Simulation summary

Within transition-state theory on rev-vdW-DF2//r²SCAN+rVV10, HfCl4 adsorbed on a full inhibitor layer of benzenethiol (bound by PhSH + NH2* → C6H5S* + NH3; 3.4 per nm²) on a-Si3N4 with 4.3 NH2/nm² and 4.3 NH/nm² (1.16 nm² cell, gas at 10 Pa) (remark: not checked against measurements; one patch of a glass that a learned potential made; the slab has a lower form; with estimated vibrations) is found to have a common logarithm of the fraction of sites occupied by the intact molecule at equilibrium at 250 °C, disregarding reactions of -9.6.
H2 adsorbed on a full inhibitor layer of HCOOH (bound by HCOOH + OH* → CHO2* + H2O; 4.1 per nm²) on amorphous SiO2 with 4.1 OH per nm² (1.45 nm² cell, gas at 10 Pa) was studied in transition-state theory on rev-vdW-DF2//r²SCAN+rVV10 (remark: r2SCAN+rVV10 missed its lab check on layers' densities and losses; one patch of a glass that a learned potential made; the slab has a lower form), where its common logarithm of the fraction of sites occupied by the intact molecule at equilibrium at 250 °C, disregarding reactions equals -7.6.
Within transition-state theory on r²SCAN+rVV10, methoxo(methyl)bis(methylcyclopentadienyl)hafnium adsorbed on a full inhibitor layer of 3-hexyne (bound by hexyne → C6H9* + ½ H2; 3.2 per nm²), less one molecule per cell, on bare Ru(0001) slab (1.57 nm² cell, gas at 10 Pa) (remark: not checked against measurements; with estimated vibrations) is found to have a common logarithm of the fraction of sites occupied by the intact molecule at equilibrium at 250 °C, disregarding reactions of -9.1.